DFT results

formula	symmetry	system	theory	remark	result
MnSbTe	P3m1	-	HISS	-	maximum local spin moment 4.039 Bohr magnetons
Cr2Ag2SbS6	C2/m	-	PBEsol+SOC	-	maximum local spin moment 2.672 Bohr magnetons; largest orbital moment magnitude on any atom 0.027 Bohr magnetons
Cu2MnSiS4(100) surface	I-42m	13.2-Å-thick slab	DFT-PBEsol	-	maximum local spin moment 3.978 Bohr magnetons
AgFeS2	I-42d	-	DFT-PBEsol	-	maximum local spin moment 2.805 Bohr magnetons
Mo3VTe8	P-6m2	-	optPBE-vdW	-	maximum local spin moment 1.028 Bohr magnetons
AgP2VS6	P2/c	two-dimensional crystal, 2 monolayers	r2SCAN+D3(BJ)	not the ground state	maximum local spin moment 1.900 Bohr magnetons
LuH2O2Cl	Pnma	N-for-O substitution (N_O) (site 2 of 2), 12.5% N-doped	DFT-PBEsol	doubtful: two programs disagree under PBEsol	maximum local spin moment 0.229 Bohr magnetons
Ba3NiO4	R-3c	-	r2SCAN+rVV10	-	maximum local spin moment 1.369 Bohr magnetons
Y11ErO18	P31m	-	DFT-r2SCAN	-	maximum local spin moment 2.927 Bohr magnetons
FeBi2SnO6	P21/c	-	r2SCAN+rVV10	-	maximum local spin moment 3.535 Bohr magnetons
Cs5HBr4	Fmmm	Se-for-Br substitution (Se_Br) (site 2 of 2), sublattice concentration 1/12	DD-r2SCANH	-	maximum local spin moment 0.860 Bohr magnetons
PbFe2P4O14	P-1	-	DFT-PBEsol	not the ground state	maximum local spin moment 3.958 Bohr magnetons
NdAsO4	I41/a	-	DFT-r2SCAN	-	maximum local spin moment 2.922 Bohr magnetons
MoGeO4(110) surface	I4_1md	6.8-Å-thick slab	DFT-r2SCAN	doubtful	maximum local spin moment 0.000 Bohr magnetons
Na2Cu2CrTe4(010) surface	C2/m	5.9-Å-thick slab	DFT-HSE06	-	maximum local spin moment 3.729 Bohr magnetons
orthorhombic CuGeO3	-	two-dimensional crystal, 1 ML	rVV10	not the ground state	maximum local spin moment 0.623 Bohr magnetons
CoNiCu3Al5	P4mm	(110) surface, 6.2 Å film	DFT-HSE06	-	maximum local spin moment 1.681 Bohr magnetons
SiO2	P1	Nb-for-Si substitution (Nb_Si) (site 2 of 4), 5% Nb-doped	DD-RSH-CAM	doubtful: differences from other cells or methods may come from unequal k-meshes, smearings or other settings	maximum local spin moment 0.505 Bohr magnetons
CsVS3	P-1	-	DFT-HSE06	-	maximum local spin moment 1.044 Bohr magnetons
Yb2FeS4	I4_1/amd	Ag-for-Fe substitution (Ag_Fe), sublattice concentration 1/4	DFT-PBEsol	-	maximum local spin moment 3.276 Bohr magnetons
Ba3Fe2O5Te	P4/mmm	-	DFT-HSE06	not the ground state	maximum local spin moment 4.058 Bohr magnetons
BaVAs2O8(100) surface	C2/m	4.1-Å-thick slab	DFT-r2SCAN	-	maximum local spin moment 0.339 Bohr magnetons
Sr2CoZnO2Se2	Cm	-	DFT-PBEsol	-	maximum local spin moment 1.929 Bohr magnetons
KLiRhF6	P312	(11-20) surface, 7.8 Å film	DFT-HSE06	-	maximum local spin moment 0.579 Bohr magnetons